Calculated properties

* N1 O5 Ta2 Y1 (Pnma): r²SCAN average volume per atom 12.2 Å³/atom
* (11-20) As1 La1 Sr1 Te1 surface (R3m): r²SCAN (remark: on (11−20), next to As, La and Sr) dissociative chemisorption energy of H2 with fragments on neighbouring sites at the r²SCAN level -0.35 eV
* (112) Cl4 Ge1 Rb2 surface (Pnma): r²SCAN+rVV10 surface energy γ 0.27 J/m2
* Mg2In2Se5 (Pm): r²SCAN+rVV10 net spin moment 0.00 μB/atom
* Al1 Ga1 S1 Se2 (P-3m1): r²SCAN+rVV10 average volume per atom 22.1 Å³/atom
* O8 W2 Zr1 (P21/m): G₀W₀@r²SCAN (with r²SCAN's spin-orbit coupling added) smallest direct bandgap in single-shot GW (G₀W₀) with spin–orbit effects 4.12 eV, lowest direct bandgap relative to the fundamental bandgap (one-shot GW with spin-orbit interaction) 1.01 eV
* Pt3 Th1 (P63/mmc): r²SCAN rigidity modulus 51 GPa, modulus of elasticity 141 GPa
* Ga1 N4 P1 Zn2 (Pm), substitutional Cu on the Ga site: the study of a defect (r²SCAN, against HSE06's band edges, with one trapped carrier's self-interaction removed) defect formation energy (DFE) with EF at the center of the band gap, under defect-favoring growth conditions 2.66 eV